compound & symmetry & theory & result \\
\hline
SiTe2 & Fdd2 & r2SCAN+rVV10 & heat of formation -0.06 eV atom⁻¹ \\
BiKSe$_2$ & C2/c & r2SCAN+rVV10 & volumetric mass density 5.22 g/cc; E$_{hull}$ (compound itself excluded from the hull) 63 meV/atom; E$_{coh}$ 3.08 eV atom⁻¹ \\